DFT results

AlB5As6 (space group P-6m2, No. 187) by PBE+D3(BJ) -> density 3.846 g/cm³, mean distance to the nearest neighbour 2.034 Å, lattice constant a 3.523 Å, lattice constant c 21.30 Å, mean distance from the As site to its 3 nearest neighbours 2.034 Å
Cr5VC4 (space group P-3m1) by DFT (PBEsol) -> density 6.308 g/cm³, mean distance to the nearest neighbour 1.947 Å, lattice constant a 2.875 Å, lattice constant c 13.21 Å, mean distance from the Cr site to its first shell of neighbours 1.963 Å
HfZrTi2N4 (space group Cccm, No. 66) by r2SCAN meta-GGA -> density 8.161 g/cm³, mean distance to the nearest neighbour 2.179 Å, lattice constant a 6.240 Å, lattice constant b 8.810 Å, lattice constant c 6.240 Å
In3B2AlSb6 (space group C222, No. 21) by r2SCAN meta-GGA -> density 5.586 g/cm³, mean distance to the nearest neighbour 2.504 Å, lattice constant a 5.991 Å, lattice constant b 17.97 Å, lattice constant c 6.204 Å, mean distance from the B site to its 4 nearest neighbours 2.372 Å